{"formula": "NiCoFeRe", "sg": "Pmmm, #47", "xc": "PBE", "remark": "not the ground state", "net spin moment [μ_B/atom]": 0.28}
{"formula": "CrMnSb2", "sg": "Pnnm", "xc": "PBEsol", "net spin moment [μ_B/atom]": 1.34}